Relaxed structures from a DFT study of interstitial Li at the P core of the Lomer edge dislocation in InP (F-43m)

They can include metastable forms and reference structures, such as a clean host or a free molecule. Learned potentials proposed many of the starting structures, and made any amorphous part.

The defect in the dipole's cell (In280LiP280, charge +1), relaxed in r2SCAN:
561
Lattice="20.6708 -20.9767 -2.0937 20.6722 20.9767 2.0832 0 0 16.707" pbc="T T T"
In 29.508 -6.649 -0.074
In 33.879 -6.647 -0.075
In 20.703 -18.763 -0.005
P 22.86 -17.261 -0.006
P 18.729 -17.21 -0.005
In 21.259 -12.776 -0.006
In 25.389 -12.808 -0.006
In 17.207 -12.644 -0.005
In 13.131 -12.443 -0.004
P 23.346 -11.262 -0.007
P 27.557 -11.349 -0.012
P 19.283 -11.201 -0.005
P 11.022 -11.093 -0.003
P 15.232 -11.095 -0.005
In 8.952 -6.915 -0.002
In 13.092 -6.915 -0.004
In 17.186 -6.832 -0.005
In 21.193 -6.742 -0.007
In 25.335 -6.739 -0.013
P 11.022 -5.534 -0.003
P 6.933 -5.433 -0.001
P 15.11 -5.433 -0.006
P 19.123 -5.227 -0.006
P 23.229 -5.223 -0.007
P 27.386 -5.16 -0.015
P 36.002 -5.16 -0.016
P 31.693 -5.077 0.006
In 9.653 -1.225 -0.003
In 12.391 -1.226 -0.004
In 1.57 -0.767 -0.001
In 5.725 -0.849 0.001
In 16.319 -0.848 -0.007
In 20.474 -0.767 -0.006
In 24.682 -0.731 -0.008
In 38.705 -0.73 -0.011
In 28.965 -0.631 -0.013
In 34.423 -0.631 -0.014
P 20.232 -20.209 2.083
In 23.121 -15.787 2.083
In 19.001 -15.742 2.083
P 21.11 -14.251 2.083
P 25.28 -14.313 2.082
P 17.119 -14.079 2.084
In 19.295 -9.755 2.083
In 23.358 -9.763 2.082
In 27.519 -9.818 2.081
In 11.022 -9.688 2.085
In 15.218 -9.691 2.084
P 8.922 -8.322 2.086
P 13.122 -8.321 2.085
P 17.273 -8.253 2.083
P 25.452 -8.252 2.081
P 21.315 -8.218 2.082
P 29.626 -8.184 2.08
Li 31.693 -6.671 2.082
In 11.022 -4.126 2.085
In 7.065 -4.016 2.088
In 14.979 -4.016 2.083
In 18.895 -3.765 2.083
In 23.01 -3.738 2.082
In 27.254 -3.651 2.081
In 36.133 -3.652 2.079
In 31.694 -3.438 2.08
P 9.072 -2.575 2.085
P 12.972 -2.575 2.085
P 5.255 -2.28 2.089
P 16.788 -2.279 2.081
P 20.88 -2.22 2.082
P 25.043 -2.204 2.082
P 38.344 -2.204 2.079
P 29.358 -2.104 2.081
P 34.03 -2.103 2.079
In 8.502 2.004 2.086
In 13.542 2.004 2.083
In 4.21 2.178 2.089
In 17.834 2.178 2.082
In 22.013 2.214 2.082
In 26.104 2.255 2.082
In 37.284 2.256 2.078
In 29.918 2.767 2.08
In 33.471 2.767 2.08
P 11.022 3.204 2.084
P 6.457 3.609 2.087
P 15.587 3.609 2.083
P 19.856 3.716 2.083
P 23.987 3.766 2.082
P 27.81 4.075 2.081
P 35.578 4.075 2.079
P 31.694 4.478 2.08
In 8.938 7.995 2.084
In 13.107 7.995 2.083
In 17.326 8.169 2.084
In 21.458 8.201 2.083
In 25.509 8.332 2.082
In 29.585 8.534 2.081
P 11.023 9.595 2.073
P 15.159 9.628 2.08
P 19.37 9.714 2.083
P 23.433 9.776 2.082
P 27.483 9.881 2.082
In 25.531 14.145 2.082
In 17.381 14.237 2.078
In 21.523 14.235 2.082
P 23.593 15.75 2.082
P 19.487 15.754 2.083
In 20.703 -18.763 4.172
P 22.86 -17.261 4.171
P 18.729 -17.21 4.172
In 21.259 -12.776 4.171
In 25.39 -12.808 4.17
In 17.207 -12.644 4.172
In 13.131 -12.443 4.173
P 23.346 -11.262 4.171
P 27.557 -11.349 4.173
P 19.283 -11.201 4.172
P 11.022 -11.093 4.174
P 15.232 -11.095 4.172
In 8.952 -6.915 4.174
In 13.092 -6.915 4.173
In 17.186 -6.832 4.171
In 21.193 -6.741 4.171
In 25.335 -6.739 4.176
In 29.508 -6.647 4.234
In 33.88 -6.648 4.233
P 11.022 -5.533 4.173
P 6.933 -5.433 4.176
P 15.11 -5.433 4.171
P 19.123 -5.227 4.171
P 23.229 -5.223 4.171
P 27.385 -5.16 4.176
P 36.002 -5.16 4.175
P 31.694 -5.076 4.154
In 9.653 -1.225 4.174
In 12.391 -1.226 4.173
In 1.57 -0.767 4.177
In 5.725 -0.849 4.178
In 16.319 -0.849 4.17
In 20.474 -0.767 4.171
In 24.682 -0.73 4.171
In 38.705 -0.73 4.168
In 28.965 -0.631 4.174
In 34.423 -0.631 4.173
P 7.934 0.616 4.175
P 14.109 0.616 4.172
P 3.753 0.735 4.177
P 18.291 0.735 4.17
P 22.483 0.768 4.171
P 26.698 0.83 4.17
P 36.69 0.83 4.167
P 30.578 1.384 4.169
P 32.81 1.384 4.169
In 11.023 4.794 4.173
In 6.649 5.097 4.176
In 15.396 5.097 4.171
In 19.595 5.19 4.171
In 23.716 5.234 4.171
In 27.697 5.512 4.17
In 35.691 5.512 4.168
In 31.694 5.834 4.169
P 8.92 6.438 4.174
P 13.125 6.438 4.173
P 17.436 6.663 4.171
P 21.606 6.726 4.171
P 25.597 6.898 4.17
P 29.588 7.14 4.169
P 33.8 7.14 4.168
In 11.024 11.109 4.173
In 15.197 11.159 4.172
In 19.358 11.213 4.172
In 23.421 11.222 4.171
In 27.498 11.285 4.17
P 17.265 12.725 4.172
P 25.443 12.724 4.171
P 13.09 12.793 4.173
P 21.401 12.758 4.171
In 19.706 17.239 4.172
In 23.821 17.212 4.171
P 21.836 18.756 4.171
P 20.232 -20.208 6.26
In 23.121 -15.786 6.259
In 19.001 -15.743 6.26
P 21.11 -14.251 6.259
P 25.28 -14.313 6.259
P 17.118 -14.079 6.261
In 19.293 -9.755 6.26
In 23.355 -9.763 6.261
In 27.532 -9.806 6.267
In 11.022 -9.688 6.262
In 15.217 -9.691 6.261
P 8.922 -8.321 6.263
P 13.121 -8.321 6.261
P 17.272 -8.252 6.26
P 25.446 -8.257 6.261
P 21.312 -8.219 6.26
P 29.614 -8.217 6.279
In 11.022 -4.126 6.262
In 7.065 -4.016 6.265
In 14.979 -4.016 6.26
In 18.895 -3.765 6.26
In 23.01 -3.737 6.261
In 27.249 -3.649 6.271
In 36.139 -3.65 6.27
In 31.694 -3.493 6.271
P 9.072 -2.575 6.262
P 12.972 -2.576 6.262
P 5.256 -2.28 6.266
P 16.788 -2.279 6.258
P 20.879 -2.22 6.26
P 25.04 -2.202 6.26
P 38.347 -2.202 6.257
P 29.364 -2.116 6.253
P 34.024 -2.116 6.252
In 8.502 2.004 6.264
In 13.542 2.004 6.261
In 4.21 2.178 6.266
In 17.834 2.178 6.258
In 22.013 2.214 6.259
In 26.105 2.254 6.26
In 37.284 2.255 6.257
In 29.918 2.767 6.258
In 33.471 2.767 6.258
P 11.022 3.204 6.262
P 6.458 3.609 6.265
P 15.587 3.609 6.26
P 19.856 3.716 6.259
P 23.987 3.766 6.259
P 27.809 4.075 6.258
P 35.579 4.075 6.256
P 31.694 4.478 6.257
In 8.938 7.995 6.264
In 13.107 7.995 6.263
In 17.326 8.169 6.26
In 21.458 8.201 6.26
In 25.509 8.332 6.258
In 29.585 8.533 6.258
P 11.023 9.595 6.274
P 15.159 9.628 6.265
P 19.37 9.714 6.261
P 23.433 9.776 6.259
P 27.483 9.881 6.258
In 25.531 14.145 6.259
In 17.381 14.237 6.267
In 21.523 14.235 6.261
P 23.593 15.75 6.259
P 19.487 15.754 6.261
In 20.704 -18.762 8.348
P 22.86 -17.26 8.347
P 18.727 -17.211 8.348
In 21.258 -12.776 8.348
In 25.389 -12.808 8.349
In 17.206 -12.644 8.349
In 13.131 -12.443 8.35
P 23.344 -11.264 8.348
P 19.282 -11.202 8.349
P 15.232 -11.095 8.349
In 13.092 -6.915 8.35
In 17.187 -6.831 8.348
In 21.196 -6.741 8.348
In 25.349 -6.735 8.349
P 15.111 -5.433 8.348
P 19.125 -5.227 8.348
P 23.234 -5.224 8.348
P 27.41 -5.173 8.349
P 35.977 -5.173 8.347
P 31.694 -5.062 8.344
In 16.319 -0.848 8.347
In 20.474 -0.767 8.348
In 24.682 -0.729 8.349
In 38.706 -0.729 8.346
In 28.971 -0.641 8.348
In 34.417 -0.641 8.346
P 14.109 0.616 8.349
P 18.29 0.735 8.347
P 22.483 0.768 8.348
P 26.702 0.827 8.346
P 36.686 0.827 8.343
P 30.578 1.38 8.345
P 32.81 1.381 8.344
In 15.395 5.098 8.349
In 19.595 5.19 8.347
In 23.716 5.233 8.348
In 27.697 5.511 8.346
In 35.691 5.512 8.345
In 31.694 5.833 8.346
P 17.436 6.664 8.348
P 21.606 6.725 8.348
P 25.597 6.897 8.347
P 29.588 7.14 8.346
P 33.8 7.14 8.345
In 23.424 11.222 8.348
In 27.499 11.285 8.347
P 25.445 12.724 8.348
P 21.404 12.758 8.349
In 23.821 17.212 8.348
P 21.837 18.756 8.348
P 27.551 -11.353 8.35
P 11.022 -11.092 8.351
In 8.951 -6.915 8.351
In 29.575 -6.645 8.357
In 33.813 -6.645 8.357
P 11.022 -5.533 8.35
P 6.933 -5.433 8.353
In 9.653 -1.225 8.351
In 12.391 -1.226 8.35
In 1.57 -0.767 8.354
In 5.725 -0.849 8.354
P 7.935 0.616 8.352
P 3.754 0.735 8.354
In 11.023 4.797 8.351
In 6.65 5.099 8.353
P 8.92 6.439 8.353
P 13.125 6.439 8.352
In 11.023 11.165 8.356
In 15.185 11.171 8.359
In 19.362 11.213 8.351
P 17.271 12.719 8.352
P 13.103 12.759 8.372
In 19.707 17.239 8.351
P 20.232 -20.208 10.436
In 23.12 -15.788 10.436
In 19 -15.743 10.436
P 21.109 -14.252 10.436
P 25.278 -14.316 10.435
P 17.118 -14.079 10.437
In 19.293 -9.755 10.437
In 23.358 -9.761 10.435
In 27.541 -9.799 10.434
In 11.022 -9.688 10.439
In 15.217 -9.691 10.437
P 8.922 -8.321 10.44
P 13.122 -8.321 10.438
P 17.272 -8.252 10.437
P 25.448 -8.257 10.435
P 21.312 -8.219 10.436
P 29.62 -8.208 10.434
In 11.022 -4.126 10.439
In 7.065 -4.016 10.441
In 14.979 -4.016 10.436
In 18.895 -3.765 10.437
In 23.011 -3.737 10.435
In 27.256 -3.655 10.434
In 36.131 -3.655 10.433
In 31.694 -3.5 10.433
P 9.072 -2.575 10.439
P 12.972 -2.575 10.438
P 5.255 -2.28 10.443
P 16.788 -2.279 10.435
P 20.88 -2.221 10.436
P 25.043 -2.204 10.435
P 38.344 -2.205 10.432
P 29.365 -2.115 10.434
P 34.023 -2.115 10.433
In 8.503 2.005 10.44
In 13.541 2.005 10.437
In 4.211 2.179 10.442
In 17.834 2.179 10.435
In 22.012 2.215 10.435
In 26.107 2.252 10.435
In 37.282 2.253 10.432
In 29.918 2.764 10.434
In 33.47 2.764 10.433
P 11.022 3.206 10.439
P 6.458 3.61 10.441
P 15.586 3.609 10.437
P 19.855 3.716 10.435
P 23.988 3.765 10.436
P 27.81 4.074 10.434
P 35.578 4.074 10.433
P 31.694 4.476 10.433
In 8.942 8.005 10.44
In 13.103 8.005 10.439
In 17.327 8.168 10.438
In 21.458 8.2 10.437
In 25.51 8.332 10.435
In 29.585 8.534 10.434
P 11.023 9.605 10.44
P 15.165 9.623 10.442
P 19.372 9.712 10.438
P 23.434 9.775 10.436
P 27.484 9.881 10.435
In 25.53 14.145 10.436
In 17.367 14.241 10.441
In 21.52 14.236 10.437
P 23.591 15.749 10.436
P 19.482 15.752 10.438
In 20.703 -18.763 12.525
P 22.86 -17.261 12.525
P 18.729 -17.21 12.525
In 21.258 -12.776 12.524
In 25.389 -12.808 12.522
In 17.206 -12.644 12.525
In 13.131 -12.443 12.526
P 27.551 -11.354 12.518
P 23.344 -11.264 12.523
P 19.282 -11.202 12.525
P 11.022 -11.093 12.527
P 15.232 -11.095 12.526
In 8.951 -6.915 12.528
In 13.092 -6.915 12.526
In 17.187 -6.831 12.525
In 21.196 -6.741 12.524
In 25.349 -6.735 12.52
In 29.575 -6.645 12.51
In 33.812 -6.645 12.509
P 11.022 -5.534 12.527
P 6.933 -5.433 12.53
P 15.111 -5.433 12.525
P 19.125 -5.227 12.525
P 23.234 -5.225 12.523
P 27.41 -5.173 12.52
P 35.977 -5.174 12.518
P 31.694 -5.062 12.522
In 9.653 -1.225 12.527
In 12.391 -1.225 12.527
In 1.57 -0.767 12.53
In 5.725 -0.848 12.531
In 16.319 -0.848 12.523
In 20.474 -0.767 12.524
In 24.682 -0.729 12.521
In 38.706 -0.729 12.518
In 28.971 -0.641 12.521
In 34.417 -0.641 12.52
P 7.935 0.617 12.528
P 14.109 0.617 12.525
P 3.754 0.735 12.531
P 18.29 0.735 12.523
P 22.483 0.768 12.523
P 26.702 0.827 12.524
P 36.686 0.827 12.521
P 30.578 1.381 12.523
P 32.81 1.381 12.522
In 11.022 4.799 12.527
In 6.651 5.1 12.529
In 15.394 5.1 12.525
In 19.596 5.189 12.525
In 23.716 5.233 12.524
In 27.697 5.511 12.522
In 35.691 5.511 12.521
In 31.694 5.833 12.521
P 8.92 6.441 12.528
P 13.124 6.441 12.526
P 17.438 6.661 12.525
P 21.607 6.724 12.524
P 25.598 6.897 12.523
P 29.588 7.14 12.522
P 33.8 7.14 12.521
In 11.023 11.169 12.527
In 15.175 11.178 12.526
In 19.359 11.215 12.525
In 23.423 11.222 12.524
In 27.499 11.285 12.524
P 17.268 12.72 12.526
P 25.444 12.724 12.524
P 13.096 12.769 12.526
P 21.403 12.757 12.525
In 19.705 17.24 12.526
In 23.821 17.212 12.524
P 21.836 18.756 12.525
P 20.232 -20.209 14.614
In 23.121 -15.786 14.613
In 19.001 -15.742 14.613
P 21.11 -14.251 14.613
P 25.28 -14.313 14.612
P 17.118 -14.079 14.614
In 19.293 -9.755 14.613
In 23.355 -9.763 14.61
In 27.532 -9.806 14.601
In 11.022 -9.688 14.616
In 15.217 -9.691 14.614
P 8.922 -8.321 14.616
P 13.121 -8.321 14.615
P 17.271 -8.252 14.613
P 25.446 -8.257 14.608
P 21.312 -8.219 14.612
P 29.614 -8.218 14.588
In 11.022 -4.126 14.616
In 7.065 -4.016 14.618
In 14.979 -4.016 14.613
In 18.895 -3.765 14.613
In 23.01 -3.738 14.609
In 27.25 -3.649 14.597
In 36.138 -3.65 14.596
In 31.694 -3.493 14.595
P 9.072 -2.575 14.616
P 12.972 -2.575 14.615
P 5.255 -2.28 14.619
P 16.788 -2.279 14.612
P 20.88 -2.22 14.612
P 25.04 -2.202 14.61
P 38.347 -2.202 14.607
P 29.364 -2.116 14.615
P 34.023 -2.116 14.614
In 8.503 2.005 14.617
In 13.541 2.005 14.614
In 4.211 2.179 14.619
In 17.834 2.179 14.612
In 22.013 2.214 14.612
In 26.105 2.254 14.61
In 37.283 2.255 14.607
In 29.918 2.767 14.609
In 33.47 2.767 14.609
P 11.022 3.205 14.615
P 6.458 3.609 14.617
P 15.587 3.609 14.613
P 19.856 3.716 14.614
P 23.987 3.766 14.612
P 27.81 4.075 14.611
P 35.578 4.075 14.609
P 31.694 4.478 14.61
In 8.942 8.005 14.615
In 13.103 8.005 14.613
In 17.327 8.168 14.612
In 21.459 8.2 14.612
In 25.51 8.332 14.612
In 29.585 8.533 14.611
P 11.023 9.605 14.613
P 15.165 9.623 14.61
P 19.372 9.712 14.613
P 23.434 9.775 14.612
P 27.484 9.881 14.612
In 25.53 14.145 14.612
In 17.367 14.242 14.611
In 21.52 14.236 14.613
P 23.591 15.749 14.613
P 19.482 15.752 14.613
P 7.934 0.616 16.705
P 14.109 0.616 16.702
P 3.753 0.735 16.707
P 18.291 0.735 16.7
P 22.484 0.767 16.701
P 26.699 0.829 16.7
P 36.689 0.83 16.697
P 30.578 1.384 16.699
P 32.81 1.384 16.698
In 11.022 4.797 16.703
In 6.65 5.099 16.705
In 15.395 5.098 16.701
In 19.595 5.19 16.702
In 23.715 5.234 16.701
In 27.697 5.512 16.699
In 35.691 5.512 16.698
In 31.694 5.834 16.699
P 8.919 6.439 16.702
P 13.125 6.439 16.7
P 17.436 6.664 16.702
P 21.606 6.726 16.701
P 25.597 6.898 16.7
P 29.588 7.14 16.7
P 33.8 7.14 16.698
In 11.023 11.164 16.698
In 15.184 11.17 16.693
In 19.361 11.213 16.7
In 23.424 11.222 16.7
In 27.499 11.285 16.7
P 17.27 12.719 16.699
P 25.445 12.724 16.701
P 13.103 12.759 16.681
P 21.404 12.758 16.701
In 19.706 17.239 16.7
In 23.821 17.212 16.701
P 21.837 18.756 16.701
